| Compound | System | Method | Interatomic distance between bonded tungsten and chlorine atoms [Å] | W–OH bond length [Å] |
|---|---|---|---|---|
| [WCl2(OH)4]2- (solvent: water) | six-coordinate octahedral, total spin 1 | B3LYP-D4/C-PCM with no outer waters | 2.479 | 2.029 |